Calculated properties

Experimentally, Ca3MgSi2O8 (P21/c) has a density of 3.33 g/cm³ (merwinite). r²SCAN predicts that merwinite (Ca3MgSi2O8) has a shear modulus G of 55.7 GPa, an elastic modulus (E) of 143 GPa, a Poisson's coefficient ν of 0.28, a ρ of 3.33 g/cm3, a bulk modulus −V(∂P/∂V) of 107 GPa and a universal anisotropy index A^U of 1.3.